Calculations on tetragonal ZrHfCo4Si4 [P4/mmm, no. 123] with DFT (PBEsol) yield a near-Fermi-level density of states (DOS, window half-width ≈ 0.2 eV) of 0.514 states/eV per atom.

Calculations on tetragonal TaZrC2 [P4/mmm, no. 123] (biaxially strained by +1.6% in the (001) plane) with DFT (r2SCAN) yield a near-Fermi-level density of states (DOS, window half-width ≈ 0.2 eV) of 0.271 states/eV per atom and an average Fermi velocity of 7.965 10⁵ m/s.